First-principles data

* SrLaGa3 in Cmcm: r2SCAN with the coupling to phonons linear specific heat coefficient γel (r2SCAN, incl. any SOC correction) 9.42 mJ/(mol K²)
* Ta3WB4 in Amm2: Eliashberg theory (on r2SCAN's linear response, with PBEsol's spin-orbit correction) linear specific heat coefficient γel (r2SCAN, incl. any SOC correction) 7.14 mJ/(mol K²), r2SCAN superconducting critical temperature from the anisotropic Eliashberg equations with any spin–orbit coupling (SOC) correction applied 0.4 K, λep (r2SCAN, with any SOC correction) 0.39, Tc from the isotropic Eliashberg equations using r2SCAN with any SOC correction applied 0.4 K, clean-limit London penetration depth (r2SCAN, with any spin-orbit correction) 45 nm, clean-limit coherence length (r2SCAN, with any SOC correction) 1562 nm
* SrAg in Cmcm, spin-orbit: if heavy: r2SCAN with the coupling to phonons linear specific heat coefficient γel (r2SCAN, incl. any SOC correction) 3.77 mJ/(mol K²)
* Sr7Pd5 in C2/m: r2SCAN with the coupling to phonons linear specific heat coefficient γel (r2SCAN, incl. any SOC correction) 15.92 mJ/(mol K²)
* Al2Ti5N3 in R-3m: r2SCAN with the coupling to phonons linear specific heat coefficient γel (r2SCAN, incl. any SOC correction) 16.56 mJ/(mol K²)
* Sr2IrAl in R3m: Eliashberg theory (on r2SCAN's linear response, with PBEsol's spin-orbit correction) linear specific heat coefficient γel (r2SCAN, incl. any SOC correction) 7.61 mJ/(mol K²), r2SCAN superconducting critical temperature from the anisotropic Eliashberg equations with any spin–orbit coupling (SOC) correction applied 0.0 K, λ 0.27, isotropic Migdal–Eliashberg critical temperature 0.0 K, λep⟨(ħω)²⟩ in r²SCAN, including any correction for spin–orbit coupling 66 meV², logarithmic average phonon frequency ω_log in r2SCAN, including any spin-orbit correction 9.2 meV
* V2WCr in Immm: Eliashberg theory (on r2SCAN's linear response, with PBEsol's spin-orbit correction) linear specific heat coefficient γel (r2SCAN, incl. any SOC correction) 14.23 mJ/(mol K²), r2SCAN superconducting critical temperature from the anisotropic Eliashberg equations with any spin–orbit coupling (SOC) correction applied 2.1 K, λep (r2SCAN, with any SOC correction) 0.53, Tc from the isotropic Eliashberg equations using r2SCAN with any SOC correction applied 2.0 K, clean-limit London penetration depth (r2SCAN, with any spin-orbit correction) 40 nm, clean-limit coherence length (r2SCAN, with any SOC correction) 198 nm
* TaCr2 in P6_3/mmc: Eliashberg theory (on r2SCAN's linear response, with PBEsol's spin-orbit correction) linear specific heat coefficient γel (r2SCAN, incl. any SOC correction) 9.01 mJ/(mol K²), r2SCAN superconducting critical temperature from the anisotropic Eliashberg equations with any spin–orbit coupling (SOC) correction applied 3.7 K, λ 0.59, Tc from the isotropic Eliashberg equations using r2SCAN with any SOC correction applied 3.7 K, relative width of the superconducting gap distribution on the Fermi surface in r2SCAN, with any spin-orbit coupling correction 28 %, clean-limit London penetration depth (r2SCAN, with any spin-orbit correction) 81 nm
* Sn3Te4 in R-3m: Eliashberg theory (on r2SCAN's linear response, with PBEsol's spin-orbit correction) linear specific heat coefficient γel (r2SCAN, incl. any SOC correction) 17.19 mJ/(mol K²), r2SCAN superconducting critical temperature from the anisotropic Eliashberg equations with any spin–orbit coupling (SOC) correction applied 3.3 K, λ 0.86, Tc from the isotropic Eliashberg equations using r2SCAN with any SOC correction applied 3.1 K, relative width of the superconducting gap distribution on the Fermi surface in r2SCAN, with any spin-orbit coupling correction 37 %, clean-limit London penetration depth (r2SCAN, with any spin-orbit correction) 96 nm
* FeB-type YCu in Pnma: r2SCAN with the coupling to phonons linear specific heat coefficient γel (r2SCAN, incl. any SOC correction) 4.42 mJ/(mol K²)
* Sc3GeS2 in C2/m, spin-orbit: if heavy: r2SCAN with the coupling to phonons linear specific heat coefficient γel (r2SCAN, incl. any SOC correction) 5.05 mJ/(mol K²)
* NbW2 in Fmmm: Eliashberg theory (on r2SCAN's linear response, with PBEsol's spin-orbit correction) linear specific heat coefficient γel (r2SCAN, incl. any SOC correction) 3.61 mJ/(mol K²), r2SCAN superconducting critical temperature from the anisotropic Eliashberg equations with any spin–orbit coupling (SOC) correction applied 0.0 K, λ 0.21, isotropic Migdal–Eliashberg critical temperature 0.0 K, λep⟨(ħω)²⟩ in r²SCAN, including any correction for spin–orbit coupling 106 meV², logarithmic average phonon frequency ω_log in r2SCAN, including any spin-orbit correction 19.9 meV
* NdRu2B2 in Fddd, spin-orbit: if heavy: r2SCAN with the coupling to phonons linear specific heat coefficient γel (r2SCAN, incl. any SOC correction) 6.69 mJ/(mol K²)
* YAgSb2 in P4/nmm: Eliashberg theory (on r2SCAN's linear response, with PBEsol's spin-orbit correction) linear specific heat coefficient γel (r2SCAN, incl. any SOC correction) 3.70 mJ/(mol K²), r2SCAN superconducting critical temperature from the anisotropic Eliashberg equations with any spin–orbit coupling (SOC) correction applied 0.1 K, λ 0.33, Tc from the isotropic Eliashberg equations using r2SCAN with any SOC correction applied 0.0 K, λep⟨(ħω)²⟩ in r²SCAN, including any correction for spin–orbit coupling 63 meV², ωln 12.0 meV
* Sc5Pd4Si6 in Immm: r2SCAN with the coupling to phonons linear specific heat coefficient γel (r2SCAN, incl. any SOC correction) 13.25 mJ/(mol K²)
* SbTe2Se6 in C2/m: Eliashberg theory (on r2SCAN's linear response, with PBEsol's spin-orbit correction) (remark: relaxed again to a volume 8% larger than its try's) linear specific heat coefficient γel (r2SCAN, incl. any SOC correction) 10.83 mJ/(mol K²), r2SCAN superconducting critical temperature from the anisotropic Eliashberg equations with any spin–orbit coupling (SOC) correction applied 4.4 K, λ 0.94, isotropic Migdal–Eliashberg critical temperature 4.3 K